First-principles data

| formula | space group | system | theory | remark | result |
|---|---|---|---|---|---|
| LaSc₂Al₃ | P4/mmm, #123 | - | PET-OMat-S (machine-learned potential) | - | Voigt–Reuss–Hill shear modulus 30.11 GPa; E_Hill 78.48 GPa; elastic stiffness c11 72.36 GPa; elastic stiffness c12 63.97 GPa; elastic stiffness c13 58.55 GPa; elastic stiffness c33 93.71 GPa |
| VCu₂Zn | P4/mmm, #123 | - | HSE03 | - | theoretical electronic band gap 0.00 eV |
| orthorhombic SiS₂ | - | - | HSE06+D3(BJ) | - | theoretical electronic band gap 3.87 eV |
| Ga2Al2N3As | Pmm2 | - | LDA | - | density of states N(E) averaged over approximately EF ± 0.2 eV 0.106 states/eV per atom |
| Bi2O2Te | I4/mmm | +0.8% biaxial strain in the (001) plane | TM | - | density of states N(E) averaged over approximately EF ± 0.2 eV 0.048 states/eV per atom; strain energy Es 1.114 meV atom⁻¹; mean biaxial stress (tension positive) 1.353 GPa |
| Al2S2Te | I41md | - | r²SCAN+D4 | - | mh* (harmonic average over directions) 1.757 m_0; largest normal-mode wavenumber at the simulation cell's Brillouin-zone center 483.9 cm⁻¹ |
| Pt₆AuSb | Fm3̄m, #225 | - | r²SCAN | - | lattice constant a 8.028 Å; volumetric mass density 19.12 g/cc; mean nearest-neighbour distance 2.838 Å |
| FeSi₂ | P4/mmm, #123 | +1% uniaxial strain along [001] | LDA | - | wavenumber of the lowest-lying optical phonon at the Brillouin zone centre (negative if imaginary) 232.2 cm⁻¹ |
| LiHg₂AlSe₄ | I4̄, #82 | - | r²SCAN | - | theoretical Eg^dir 1.360 eV |
| BaAl2Se2Te2 | Cccm | -2% uniaxial strain along [100] | r²SCAN+D4+SOC | - | theoretical electronic band gap 2.43 eV |
| DyTi₂Co₂ | I4/mmm, #139 | - | BEEF-vdW | doubtful: the run may have ended in a false, metastable or unconverged electronic or spin state | net magnetization 0.98 μB per atom |
| SrAu₃Ag₂ | P6/mmm, #191 | - | r²SCAN | - | density of states N(E) averaged over approximately EF ± 0.2 eV 0.385 states/eV per atom; direction-averaged ωp 6.054 eV; Drude plasma frequency for light polarized in the basal plane 5.335 eV; free-carrier plasma energy in the c direction 7.282 eV; direction-averaged ρλ 13.06 10⁻¹⁶ Ω m²; ρλ figure of merit for basal-plane transport 15.93 10⁻¹⁶ Ω m² |
| PdNiGe | P4/nmm, #129 | +1.5% uniaxial strain along [110] | PET-OMat-S (machine-learned potential) | - | wavenumber of the lowest-lying optical phonon at the Brillouin zone centre (negative if imaginary) 89.66 cm⁻¹ |
| WN | P6₃mc, #186 | - | r²SCAN | - | ρλ figure of merit for basal-plane transport 9.555 10⁻¹⁶ Ω m²; ρλ figure of merit for c-axis transport 5.776 10⁻¹⁶ Ω m²; E − E(Cm) 320.4 meV atom⁻¹ |
| La2GaSi2 | Immm | - | PBEsol | - | wavenumber of the lowest-lying optical phonon at the Brillouin zone centre (negative if imaginary) 85.19 cm⁻¹; EPC constant λ 0.817; conduction-electron mean free path at 300 K 3.250 nm |
| MgZn₂O₃ | P3m1, #156 | +3% biaxial strain in the (0001) plane | r²SCAN | - | out-of-plane strain ε⊥ for the (0001) orientation -2.276 % |
| AgCd₂AlS₄ | I4̄2m, #121 | - | PET-MAD-S 1.6 (machine-learned potential) | - | Voigt–Reuss–Hill shear modulus 18.50 GPa; E_Hill 50.51 GPa; elastic stiffness c11 79.98 GPa; elastic stiffness c12 54.95 GPa; elastic stiffness c13 55.42 GPa; elastic stiffness c33 71.74 GPa |
| LiLuNiSn | F-43m | -1% biaxial strain in the (001) plane | PBEsol | - | average volume per atom 16.0 A^3/atom |
| RbAsH₂ | Cm, #8 | on the lattice of CsAsH2 | PBEsol | - | mean nearest-neighbour distance 1.954 Å; mean distance d_avg of the 5 nearest atoms from the Rb site 3.214 Å |
| CoPdSi2 | Pmc21 | on the lattice of IrPdSi2 | r²SCAN | - | density of states N(E) averaged over approximately EF ± 0.2 eV 0.276 states/eV per atom |
| Au₃NbSe₂STe | Cm, #8 | - | PET-OMat-S+D3(BJ) (machine-learned potential) | - | incompressibility 31 GPa |
| Ta₄CoSi | I422, #97 | +0.8% uniaxial strain along [110] | r²SCAN+rVV10 | - | average volume per atom 15.6 A^3/atom |
| CuIn₃N₂S₂ | P4̄m2, #115 | - | SevenNet-l3i5 (machine-learned potential) | - | incompressibility 94 GPa |
| BeZnSe₂ | P4̄m2, #115 | -2% uniaxial strain along [001] | SOGGA | - | strain energy Es 1.706 meV atom⁻¹; uniaxial stress (tension positive) -1.341 GPa |